Relaxed structures from a DFT study of these cases:
- an O vacancy with added NH near the interface of SiO2 on the polar faces of 4H-SiC
- an O vacancy near the interface of SiO2 on the polar faces of 4H-SiC

They can include metastable forms and reference structures, such as a clean host or a free molecule. Learned potentials proposed many of the starting structures, and made any amorphous part.

A periodic cell (C91H9NO62Si120), relaxed in r2SCAN:
283
Lattice="11.0972 0 0 -0.4268 11.089 0 -0.8096 0.6209 25.9901" pbc="T T T"
C 1.12 5.847 0.431
C 4.065 4.648 0.51
C 4.926 1.648 0.643
C 3.229 7.7 0.633
C 7.897 0.988 0.749
C 1.899 2.336 0.723
C 6.177 6.87 0.712
C 8.276 9.032 0.719
C 10.832 0.133 0.769
C 9.876 2.932 0.783
C 7.029 3.894 0.78
C 9.227 6.059 0.831
C 0.177 8.416 0.832
C 5.308 9.834 0.797
C 2.328 10.585 0.754
Si 0.491 3.451 1.109
Si 3.613 2.908 1.228
Si 2.83 5.937 1.177
Si 5.745 5.137 1.301
Si 4.909 8.117 1.349
Si 1.916 8.865 1.348
Si 7.018 10.308 1.293
Si 1.455 0.652 1.382
Si 6.582 2.177 1.355
Si 8.733 4.308 1.397
Si -0.206 6.714 1.432
Si 7.877 7.319 1.365
Si 9.965 9.552 1.406
Si 4.038 11.062 1.365
Si 9.562 1.31 1.509
C 3.614 2.917 3.147
C 0.607 3.676 3.08
C 2.775 5.883 3.118
C 6.586 2.167 3.24
C 5.731 5.128 3.199
C 7.882 7.333 3.245
C 4.89 8.093 3.229
C 1.912 8.837 3.235
C 7.032 10.322 3.209
C 4.034 11.056 3.243
C 1.463 0.69 3.253
C 9.583 1.395 3.335
C 8.729 4.368 3.262
C -0.213 6.616 3.282
C 9.992 9.55 3.279
Si 3.18 1.2 3.849
Si 5.303 3.405 3.84
Si 2.325 4.156 3.753
Si 10.449 4.874 3.835
Si 4.46 6.362 3.832
Si 1.507 7.101 3.846
Si 6.168 0.445 3.867
Si 0.202 1.943 3.854
Si 8.291 2.649 3.891
Si 7.441 5.608 3.858
Si 9.584 7.828 3.897
Si 6.598 8.585 3.852
Si 3.613 9.328 3.87
Si 0.615 10.051 3.885
Si 8.72 10.767 3.922
C 0.2 1.933 5.75
C 5.308 3.398 5.74
C 2.33 4.144 5.69
C 10.448 4.867 5.733
C 7.442 5.611 5.748
C 4.457 6.36 5.732
C 1.497 7.095 5.742
C 6.592 8.58 5.747
C 6.168 0.433 5.758
C 3.182 1.19 5.751
C 8.291 2.649 5.769
C 9.585 7.825 5.777
C 3.609 9.322 5.763
C 0.62 10.05 5.776
C 8.722 10.772 5.794
Si 1.476 0.696 6.386
Si 9.581 1.419 6.376
Si 6.581 2.155 6.379
Si 3.603 2.914 6.37
Si 0.638 3.652 6.36
Si 8.733 4.378 6.362
Si 5.73 5.126 6.363
Si 2.76 5.858 6.368
Si -0.214 6.592 6.361
Si 7.866 7.342 6.37
Si 4.885 8.083 6.378
Si 1.908 8.817 6.39
Si 10.01 9.549 6.406
Si 7.013 10.294 6.405
Si 4.034 11.044 6.391
C 0.643 3.644 8.245
C 8.734 4.373 8.243
C 5.727 5.126 8.246
C -0.213 6.594 8.241
C 7.862 7.346 8.244
C 1.474 0.69 8.281
C 9.58 1.41 8.252
C 6.58 2.143 8.261
C 3.608 2.904 8.275
C 2.758 5.853 8.272
C 4.885 8.079 8.271
C 1.905 8.812 8.28
C 10.01 9.55 8.288
C 7.012 10.295 8.294
C 4.031 11.037 8.288
Si 10.041 3.123 8.849
Si 6.994 3.874 8.839
Si 9.163 6.127 8.829
Si 7.875 0.934 8.916
Si 4.879 1.669 8.938
Si 1.906 2.418 8.919
Si 4.032 4.622 8.917
Si 1.052 5.359 8.907
Si 6.163 6.845 8.895
Si 3.186 7.578 8.917
Si 0.196 8.313 8.903
Si 8.295 9.06 8.91
Si 5.305 9.8 8.928
Si 2.327 10.54 8.914
Si -0.665 11.283 8.909
C 10.05 3.106 10.713
C 6.985 3.86 10.691
C 9.161 6.129 10.679
C 7.878 0.934 10.829
C 1.905 2.42 10.83
C 4.035 4.619 10.827
C 1.05 5.352 10.82
C 6.163 6.84 10.792
C 3.19 7.577 10.825
C 0.191 8.305 10.794
C 8.293 9.055 10.804
C 5.306 9.795 10.833
C 2.322 10.536 10.805
C -0.67 11.286 10.803
C 4.877 1.662 10.869
Si 8.732 4.364 11.111
Si 1.469 0.686 11.417
Si 5.769 5.102 11.397
Si -0.259 6.57 11.403
Si 7.88 7.308 11.396
Si 1.894 8.809 11.424
Si 10.011 9.553 11.403
Si 7.018 10.29 11.448
Si 9.586 1.436 11.459
Si 6.604 2.174 11.455
Si 3.597 2.91 11.505
Si 0.602 3.631 11.462
Si 2.762 5.852 11.461
Si 4.898 8.069 11.472
Si 4.016 11.009 11.485
C 8.736 4.344 12.836
C 1.473 0.683 13.277
C 5.812 5.085 13.279
C -0.287 6.539 13.305
C 7.898 7.276 13.293
C 1.875 8.802 13.299
C 10.013 9.564 13.274
C 7.018 10.285 13.337
C 9.581 1.458 13.443
C 6.617 2.181 13.39
C 0.562 3.63 13.419
C 2.78 5.863 13.37
C 4.915 8.059 13.417
C 4.014 10.986 13.409
C 3.579 2.924 13.472
Si 7.633 5.443 13.811
Si 8.352 2.884 13.894
Si 10.193 4.798 13.864
Si 4.551 6.302 13.936
Si 1.417 7.079 13.906
Si 9.594 7.82 13.856
Si 0.614 10.049 13.895
Si 8.726 10.781 13.945
Si 6.165 0.431 13.97
Si 3.157 1.15 13.98
Si 0.223 1.877 14.008
Si 5.344 3.415 13.971
Si 6.659 8.531 13.974
Si 3.551 9.22 14.043
Si 2.243 4.198 14.052
C 8.716 4.412 15.162
H 1.253 7.154 15.352
O 9.539 7.947 15.488
O 0.663 10.207 15.543
O 6.054 0.429 15.586
O 2.948 1.022 15.615
O 5.509 3.62 15.605
O 4.79 6.16 15.567
O 6.987 8.563 15.609
O 8.731 10.518 15.579
O 0.425 1.656 15.671
O 1.989 4.471 15.671
O 3.316 8.94 15.661
Si 8.486 9.005 16.145
Si 1.521 0.535 16.244
H 8.695 4.451 16.248
Si 5.184 4.908 16.533
H 10.389 1.728 17.096
Si 2.395 5.12 17.109
O 2.431 6.735 17.099
Si 3.069 8.23 17.116
Si 6.22 0.721 17.15
O 7.44 1.762 17.329
O 3.878 4.561 17.42
O 6.275 5.265 17.665
O 8.759 8.933 17.712
O 4.879 1.414 17.757
O 4.534 8.153 17.781
O 1.195 11.468 17.848
O 6.088 10.372 17.853
O 10.008 1.488 17.952
O 2.081 9.08 18.079
O 1.501 4.565 18.339
Si 8.602 2.107 18.399
O 8.722 3.728 18.548
Si 5.578 9.037 18.624
O 8.947 6.44 18.701
Si 8.385 7.947 18.934
O 6.772 8.026 19.03
Si 1.466 10.291 18.963
Si 4.552 2.184 19.15
O 2.986 2.563 19.264
Si 5.879 5.014 19.259
O 5.483 3.457 19.41
Si 8.698 5.041 19.499
Si 1.88 3.665 19.649
H 4.827 5.906 19.736
O 0.075 9.953 19.712
O 8.163 1.377 19.779
O 4.854 9.532 19.965
O 7.222 5.203 20.146
O 0.516 2.966 20.174
O 2.506 10.643 20.177
O 4.964 1.141 20.307
O 9.027 8.538 20.28
O 9.793 4.837 20.667
Si 4.061 10.735 20.671
O 2.446 4.586 20.889
Si 10.077 9.617 20.857
Si 8.667 1.107 21.286
Si -0.521 3.555 21.288
O 9.248 10.921 21.346
O 9.524 2.421 21.713
O 1.067 6.632 21.75
O -0.307 8.898 22.129
O 7.344 0.898 22.217
Si 1.653 5.176 22.181
O 4.529 10.614 22.217
O 0.417 4.141 22.493
Si 0.266 7.56 22.807
Si 5.615 11.481 23.069
O 2.504 5.438 23.537
O -0.879 6.621 23.474
O 5.181 1.519 23.813
O 1.312 7.952 23.981
O 8.768 4.389 24.141
O 4.197 3.715 24.245
O 9.669 1.975 24.301
O 5.052 6.029 24.303
O 6.736 8.22 24.299
O 4.031 8.29 24.279
O 2.426 10.194 24.332
O 8.731 10.336 24.347
O 6.166 10.619 24.307
O 0.003 11.268 24.341
O 2.605 1.648 24.366
Si 3.686 5.173 24.619
Si 4.086 2.213 24.748
Si 9.626 5.697 24.659
Si 5.359 7.529 24.836
Si 2.538 8.646 24.769
Si 7.332 9.657 24.853
Si 1.504 11.37 24.906
Si 9.623 11.606 24.898
Si 8.679 3.029 25.047
O 7.338 2.056 25.328
O 8.569 6.729 25.376
H 1.08 2.905 25.618
H 0.479 7.175 25.617
H 6.248 4.505 25.675
H -0.677 8.973 25.729
H 4.485 10.465 25.695
N -0.269 5.259 25.837

A periodic cell (C91H9NO62Si120, charge -1, net moment 1 μB), relaxed in r2SCAN:
283
Lattice="11.0972 0 0 -0.4268 11.089 0 -0.8096 0.6209 25.9901" pbc="T T T"
C 4.057 4.649 0.503
C 4.936 1.647 0.643
C 3.172 7.641 0.628
C 7.962 1.056 0.74
C 0.998 5.311 0.741
C 6.163 6.874 0.697
C 8.28 9.04 0.7
C 10.853 0.124 0.762
C 1.89 2.394 0.763
C 10.011 3.067 0.78
C 7.033 3.905 0.778
C 9.194 6.077 0.807
C 0.188 8.301 0.801
C 5.307 9.828 0.784
C 2.319 10.577 0.759
Si 3.631 2.908 1.239
Si 2.759 5.873 1.2
Si 5.737 5.142 1.302
Si 7.862 7.331 1.35
Si 4.882 8.096 1.338
Si 1.897 8.833 1.344
Si 7.037 10.333 1.278
Si 1.458 0.677 1.388
Si 6.595 2.191 1.353
Si 0.607 3.595 1.387
Si 8.741 4.33 1.387
Si -0.208 6.59 1.431
Si 9.988 9.511 1.378
Si 4.036 11.056 1.363
Si 9.64 1.381 1.496
C 2.761 5.851 3.14
C 6.594 2.159 3.237
C 3.621 2.906 3.167
C 5.731 5.121 3.199
C 7.88 7.325 3.233
C 4.881 8.081 3.219
C 1.909 8.811 3.232
C 7.038 10.317 3.194
C 4.038 11.046 3.241
C 1.471 0.673 3.266
C 9.603 1.397 3.331
C 0.619 3.611 3.269
C 8.739 4.364 3.261
C -0.217 6.579 3.285
C 10.003 9.53 3.261
Si 5.312 3.393 3.842
Si 2.338 4.131 3.828
Si 4.454 6.35 3.828
Si 6.594 8.578 3.836
Si 6.176 0.434 3.863
Si 3.185 1.184 3.86
Si 0.211 1.901 3.92
Si 8.3 2.637 3.892
Si 10.451 4.849 3.892
Si 7.441 5.6 3.856
Si 1.5 7.076 3.856
Si 9.587 7.809 3.885
Si 3.611 9.314 3.867
Si 0.623 10.032 3.883
Si 8.727 10.761 3.898
C 5.313 3.381 5.747
C 2.345 4.124 5.741
C 7.443 5.597 5.749
C 4.456 6.343 5.735
C 6.592 8.564 5.74
C 6.171 0.418 5.758
C 3.186 1.171 5.765
C 0.201 1.896 5.799
C 8.298 2.634 5.774
C 10.443 4.85 5.774
C 1.494 7.074 5.752
C 9.586 7.807 5.772
C 3.609 9.303 5.763
C 0.623 10.028 5.779
C 8.726 10.755 5.782
Si 1.483 0.669 6.408
Si 9.579 1.397 6.391
Si 6.588 2.14 6.382
Si 3.613 2.893 6.391
Si 0.641 3.63 6.386
Si 8.729 4.363 6.377
Si 5.732 5.112 6.366
Si 2.762 5.845 6.386
Si -0.214 6.579 6.377
Si 7.866 7.328 6.367
Si 4.887 8.068 6.376
Si 1.91 8.799 6.394
Si 10.012 9.533 6.401
Si 7.016 10.28 6.399
Si 4.038 11.025 6.394
C 7.866 7.338 8.247
C 1.482 0.676 8.301
C 9.579 1.399 8.268
C 6.584 2.134 8.27
C 3.617 2.893 8.295
C 0.646 3.634 8.268
C 8.734 4.364 8.259
C 5.731 5.118 8.253
C 2.763 5.848 8.289
C -0.21 6.589 8.257
C 4.89 8.072 8.275
C 1.911 8.803 8.289
C 10.014 9.543 8.29
C 7.018 10.286 8.294
C 4.038 11.028 8.295
Si 6.996 3.866 8.848
Si 9.166 6.121 8.839
Si 7.877 0.925 8.923
Si 4.886 1.659 8.948
Si 1.913 2.408 8.932
Si 10.042 3.115 8.861
Si 4.038 4.617 8.926
Si 1.056 5.354 8.918
Si 6.167 6.839 8.897
Si 3.192 7.573 8.924
Si 0.201 8.31 8.91
Si 8.3 9.054 8.912
Si 5.312 9.792 8.928
Si 2.335 10.531 8.924
Si -0.661 11.273 8.916
C 10.053 3.108 10.726
C 6.99 3.861 10.704
C 9.165 6.129 10.692
C 7.883 0.934 10.839
C 1.913 2.42 10.842
C 4.042 4.621 10.836
C 1.055 5.354 10.833
C 6.171 6.84 10.799
C 3.197 7.579 10.835
C 0.198 8.307 10.803
C 8.3 9.057 10.809
C 5.314 9.795 10.837
C 2.331 10.535 10.817
C -0.663 11.284 10.811
C 4.885 1.66 10.879
Si 8.736 4.366 11.124
Si 1.476 0.686 11.422
Si 5.775 5.101 11.406
Si -0.255 6.573 11.412
Si 7.887 7.311 11.405
Si 1.9 8.81 11.431
Si 10.017 9.553 11.41
Si 9.594 1.437 11.465
Si 6.608 2.176 11.464
Si 3.607 2.911 11.509
Si 0.606 3.631 11.47
Si 2.768 5.854 11.466
Si 4.906 8.069 11.475
Si 7.025 10.29 11.452
Si 4.026 11.008 11.488
C 8.741 4.347 12.851
C 1.48 0.684 13.284
C 5.818 5.088 13.29
C -0.283 6.543 13.317
C 7.903 7.28 13.305
C 1.88 8.803 13.311
C 10.019 9.568 13.284
C 7.024 10.288 13.345
C 9.588 1.462 13.447
C 6.622 2.184 13.402
C 0.568 3.634 13.427
C 2.785 5.866 13.377
C 4.921 8.062 13.424
C 4.023 10.987 13.415
C 3.585 2.928 13.478
Si 7.638 5.448 13.825
Si 8.358 2.884 13.91
Si 10.2 4.803 13.877
Si 4.555 6.306 13.938
Si 1.422 7.079 13.913
Si 9.599 7.824 13.864
Si 0.621 10.052 13.902
Si 8.732 10.789 13.945
Si 6.172 0.435 13.977
Si 3.167 1.155 13.975
Si 0.228 1.882 14.004
Si 5.35 3.419 13.975
Si 6.664 8.535 13.98
Si 3.559 9.224 14.045
Si 2.25 4.201 14.056
C 8.723 4.414 15.176
H 1.263 7.152 15.361
O 9.54 7.959 15.5
O 6.055 0.434 15.597
O 2.964 1.036 15.611
O 5.505 3.627 15.614
O 4.784 6.17 15.574
O 6.988 8.577 15.619
O 0.676 10.219 15.554
O 8.737 10.534 15.583
O 0.431 1.668 15.673
O 2.008 4.48 15.68
O 3.329 8.952 15.669
Si 8.488 9.021 16.145
Si 1.537 0.555 16.234
H 8.704 4.456 16.262
Si 5.187 4.92 16.535
H 10.395 1.744 17.093
Si 2.405 5.138 17.112
O 2.442 6.755 17.119
Si 3.082 8.251 17.123
Si 6.22 0.754 17.154
O 7.444 1.794 17.324
O 3.887 4.58 17.439
O 6.28 5.287 17.666
O 8.754 8.976 17.716
O 1.659 0.427 17.838
O 4.884 1.464 17.755
O 4.545 8.181 17.797
O 6.078 10.416 17.885
O 10.013 1.538 17.96
O 2.097 9.112 18.082
O 1.502 4.585 18.339
Si 8.604 2.163 18.387
O 8.726 3.785 18.52
Si 5.577 9.072 18.647
O 8.953 6.495 18.704
Si 8.392 8 18.947
Si 1.482 10.336 18.948
O 6.78 8.073 19.058
Si 4.562 2.22 19.156
O 2.999 2.605 19.294
Si 5.888 5.045 19.26
O 5.495 3.489 19.428
Si 8.707 5.088 19.485
O 0.062 10.03 19.648
Si 1.889 3.708 19.66
H 4.839 5.939 19.738
O 8.154 1.469 19.781
O 4.845 9.553 19.991
O 7.234 5.239 20.142
O 0.537 3.005 20.211
O 2.504 10.679 20.181
O 4.975 1.164 20.299
O 9.048 8.6 20.282
O 9.812 4.881 20.639
Si 4.059 10.769 20.684
Si 10.091 9.709 20.818
O 2.448 4.665 20.879
Si 8.664 1.181 21.283
Si -0.515 3.615 21.298
O 9.252 11.004 21.305
O 9.523 2.49 21.727
O 1.061 6.718 21.749
O -0.224 9.047 22.071
O 7.346 0.945 22.21
Si 1.661 5.269 22.165
O 4.524 10.672 22.231
O 0.415 4.243 22.496
Si 0.186 7.653 22.753
Si 5.621 11.537 23.078
O 9.945 6.805 23.155
O 2.507 5.506 23.531
O 5.212 1.588 23.822
O 1.147 7.93 24.032
O 8.776 4.472 24.068
O 4.113 3.716 24.215
O 9.757 2.056 24.318
O 5.075 6.013 24.295
O 3.933 8.201 24.268
O 6.675 8.267 24.274
O 2.376 10.132 24.329
O 8.707 10.401 24.326
O 6.162 10.67 24.311
O -0.002 11.267 24.33
O 2.621 1.601 24.362
Si 9.572 5.88 24.438
Si 3.69 5.189 24.622
Si 4.075 2.221 24.757
H 0.753 5.363 24.783
Si 5.32 7.533 24.825
Si 2.438 8.58 24.774
Si 7.32 9.688 24.843
Si 1.497 11.339 24.911
Si 9.631 11.65 24.894
Si 8.783 3.148 25.045
O 7.435 2.161 25.325
N -0.069 5.644 25.295
O 8.56 6.776 25.345
H 0.995 3.007 25.659
H 6.259 4.511 25.673
H -0.643 8.875 25.695
H 4.464 10.46 25.682

A periodic cell (C91H9NO62Si120, charge +2), relaxed in HSE06:
283
Lattice="11.0972 0 0 -0.4268 11.089 0 -0.8096 0.6209 25.9901" pbc="T T T"
C 4.066 4.633 0.522
C 4.931 1.635 0.649
C 1.007 5.573 0.642
C 3.158 7.637 0.648
C 7.935 1.029 0.744
C 1.913 2.362 0.737
C 6.148 6.869 0.713
C 8.261 9.042 0.713
C 10.837 0.141 0.769
C 9.955 3.032 0.778
C 7.029 3.895 0.783
C 9.168 6.081 0.837
C 0.169 8.366 0.807
C 5.291 9.82 0.79
C 2.318 10.57 0.76
Si 2.829 5.868 1.243
Si 3.644 2.897 1.256
Si 0.558 3.436 1.29
Si 5.747 5.139 1.32
Si 7.013 10.323 1.3
Si 1.456 0.645 1.399
Si 6.587 2.18 1.366
Si 8.714 4.335 1.423
Si 7.835 7.343 1.38
Si 4.877 8.098 1.359
Si 1.891 8.843 1.368
Si 9.955 9.541 1.399
Si 4.032 11.051 1.379
Si 9.595 1.348 1.519
Si -0.282 6.705 1.466
C 2.765 5.872 3.145
C 6.588 2.167 3.24
C 3.618 2.913 3.16
C 0.62 3.679 3.155
C 5.726 5.128 3.205
C 7.868 7.341 3.248
C 4.875 8.091 3.229
C 1.9 8.831 3.24
C 7.026 10.329 3.203
C 4.029 11.053 3.246
C 1.463 0.69 3.259
C 9.59 1.408 3.336
C 8.727 4.374 3.271
C -0.227 6.613 3.294
C 9.989 9.55 3.267
Si 2.348 4.151 3.81
Si 6.164 0.445 3.878
Si 3.184 1.195 3.869
Si 0.201 1.919 3.897
Si 8.286 2.651 3.907
Si 5.308 3.404 3.858
Si 10.432 4.881 3.878
Si 7.432 5.616 3.875
Si 4.46 6.365 3.853
Si 1.497 7.103 3.868
Si 9.568 7.838 3.912
Si 6.586 8.593 3.86
Si 3.604 9.327 3.883
Si 0.609 10.047 3.897
Si 8.714 10.769 3.92
C 5.308 3.398 5.744
C 2.334 4.142 5.712
C 10.445 4.868 5.748
C 4.454 6.361 5.737
C 1.491 7.094 5.746
C 6.586 8.585 5.744
C 6.165 0.434 5.757
C 3.181 1.19 5.756
C 0.199 1.932 5.766
C 8.29 2.651 5.771
C 7.439 5.614 5.75
C 9.58 7.829 5.777
C 3.604 9.322 5.764
C 0.616 10.051 5.776
C 8.719 10.775 5.785
Si 1.478 0.692 6.402
Si 9.575 1.418 6.387
Si 6.58 2.154 6.388
Si 3.607 2.91 6.389
Si 0.638 3.653 6.38
Si 8.726 4.379 6.376
Si 5.727 5.127 6.374
Si 2.759 5.861 6.386
Si -0.218 6.597 6.375
Si 7.859 7.346 6.377
Si 4.882 8.086 6.387
Si 1.904 8.819 6.4
Si 10.006 9.553 6.413
Si 7.01 10.297 6.41
Si 4.033 11.044 6.401
C 9.578 1.41 8.25
C 0.643 3.646 8.248
C 8.732 4.375 8.244
C 5.724 5.128 8.245
C -0.214 6.597 8.241
C 7.858 7.35 8.24
C 1.473 0.691 8.283
C 6.578 2.143 8.259
C 3.609 2.904 8.279
C 2.756 5.856 8.274
C 4.884 8.081 8.269
C 1.904 8.814 8.278
C 10.008 9.553 8.284
C 7.011 10.297 8.289
C 4.031 11.039 8.286
Si 10.04 3.123 8.85
Si 6.991 3.874 8.839
Si 9.161 6.131 8.828
Si 7.873 0.936 8.919
Si 4.879 1.669 8.943
Si 1.907 2.419 8.925
Si 4.031 4.624 8.921
Si 1.051 5.362 8.913
Si 6.161 6.847 8.896
Si 3.186 7.581 8.92
Si 0.195 8.316 8.905
Si 8.293 9.063 8.91
Si 5.305 9.801 8.929
Si 2.327 10.541 8.917
Si -0.667 11.284 8.911
C 10.052 3.107 10.704
C 6.982 3.861 10.683
C 9.161 6.133 10.67
C 7.877 0.937 10.822
C 1.905 2.423 10.825
C 4.036 4.621 10.821
C 1.05 5.354 10.815
C 6.163 6.843 10.785
C 3.19 7.58 10.818
C 0.191 8.307 10.787
C 8.293 9.058 10.796
C 5.306 9.797 10.826
C 2.323 10.538 10.799
C -0.671 11.288 10.796
C 4.877 1.664 10.864
Si 8.731 4.367 11.092
Si 1.469 0.689 11.409
Si 6.604 2.177 11.45
Si 5.77 5.105 11.39
Si -0.26 6.572 11.396
Si 7.88 7.311 11.389
Si 1.894 8.811 11.417
Si 10.011 9.555 11.395
Si 7.018 10.292 11.439
Si 9.585 1.439 11.455
Si 3.599 2.913 11.5
Si 0.601 3.633 11.457
Si 2.763 5.855 11.453
Si 4.899 8.072 11.466
Si 4.017 11.011 11.479
C 8.738 4.347 12.814
C 1.473 0.687 13.265
C 5.816 5.089 13.269
C -0.286 6.539 13.293
C 7.899 7.277 13.28
C 1.876 8.804 13.288
C 10.014 9.567 13.26
C 7.019 10.288 13.324
C 9.58 1.462 13.427
C 6.619 2.185 13.379
C 0.562 3.633 13.408
C 2.783 5.867 13.355
C 4.917 8.063 13.405
C 4.015 10.989 13.399
C 3.58 2.928 13.458
Si 10.192 4.801 13.842
Si 7.637 5.445 13.789
Si 9.595 7.822 13.84
Si 8.354 2.889 13.87
Si 4.554 6.305 13.921
Si 1.419 7.079 13.889
Si 0.615 10.052 13.879
Si 8.727 10.784 13.925
Si 6.167 0.435 13.954
Si 3.157 1.154 13.963
Si 0.221 1.88 13.993
Si 5.346 3.421 13.956
Si 2.246 4.201 14.03
Si 6.663 8.534 13.957
Si 3.553 9.223 14.028
C 8.718 4.415 15.129
H 1.258 7.149 15.337
O 9.543 7.95 15.471
O 0.668 10.211 15.525
O 6.056 0.434 15.572
O 2.946 1.032 15.596
O 5.505 3.627 15.59
O 4.788 6.162 15.553
O 6.994 8.569 15.589
O 3.322 8.945 15.648
O 8.735 10.522 15.558
O 0.417 1.655 15.658
O 2 4.479 15.652
Si 8.491 9.01 16.114
Si 1.522 0.539 16.213
H 8.702 4.457 16.214
Si 5.185 4.912 16.513
Si 6.218 0.732 17.128
H 10.398 1.713 17.072
Si 2.408 5.143 17.071
O 2.431 6.751 17.087
Si 3.069 8.246 17.097
O 7.446 1.766 17.309
O 3.881 4.58 17.416
O 4.895 1.45 17.744
O 6.273 5.258 17.658
O 8.757 8.946 17.686
O 4.522 8.18 17.792
O 1.198 11.478 17.822
O 10.025 1.526 17.945
O 6.068 10.398 17.86
O 2.071 9.083 18.063
O 1.51 4.59 18.316
Si 8.605 2.115 18.363
O 8.736 3.734 18.555
Si 5.574 9.057 18.624
O 8.947 6.459 18.683
Si 8.383 7.971 18.906
Si 1.472 10.304 18.928
O 6.776 8.054 19.027
Si 4.571 2.196 19.139
Si 5.867 5.028 19.244
O 3 2.576 19.269
O 5.471 3.478 19.436
Si 8.674 5.069 19.457
Si 1.903 3.681 19.588
H 4.828 5.932 19.73
O 0.086 9.982 19.701
O 8.171 1.399 19.757
O 4.873 9.541 19.987
O 7.218 5.216 20.132
O 2.51 10.652 20.147
O 0.543 2.981 20.152
O 4.966 1.149 20.293
O 9.051 8.536 20.254
O 9.791 4.852 20.643
Si 4.056 10.746 20.652
Si 10.083 9.628 20.818
O 2.424 4.602 20.871
Si -0.596 3.513 21.135
Si 8.642 1.079 21.25
O 9.233 10.914 21.325
O 9.537 2.394 21.698
O 1.009 6.628 21.767
Si 1.743 5.264 22.146
O -0.295 8.93 22.111
O 7.337 0.902 22.2
O 4.494 10.655 22.216
O 0.402 4.119 22.473
Si 0.198 7.587 22.809
Si 5.597 11.504 23.049
H 0.461 3.528 23.238
O 10.076 6.659 23.366
O 2.503 5.426 23.536
O 5.207 1.561 23.818
O 8.775 4.418 24.128
O 1.183 7.852 24.064
O 4.127 3.699 24.247
O 9.766 2.054 24.324
O 5.06 6.008 24.315
O 3.933 8.196 24.291
O 6.673 8.254 24.301
O 2.339 10.106 24.334
O 6.14 10.651 24.298
O -0.011 11.28 24.341
O 2.614 1.594 24.369
O 8.693 10.395 24.357
Si 3.698 5.167 24.644
Si 9.504 5.802 24.588
Si 4.083 2.195 24.756
Si 5.317 7.528 24.839
Si 2.445 8.567 24.791
Si 7.295 9.688 24.85
Si 1.49 11.328 24.913
Si 9.62 11.633 24.904
Si 8.729 3.071 25.061
O 7.418 2.082 25.345
O 8.493 6.764 25.39
H 1.066 2.925 25.638
N -0.155 5.442 25.613
H 6.25 4.513 25.679
H -0.665 8.928 25.704
H 4.464 10.453 25.687
